Within PBE0-D3(BJ), the gas-phase reaction V(NEt2)4 → V(NEt2)3 + NEt2 is found to have a V-N distance to the leaving ligand in the reactant of 1.863 Å, a total Wiberg-Mayer bond order to the leaving ligand of 0.93, a relaxed force constant of the bond that breaks of 311 N/m, a Bader charge on the leaving ligand in the reactant of -0.49 e and an electronic dissociation energy to unrelaxed fragments of 329 kJ/mol.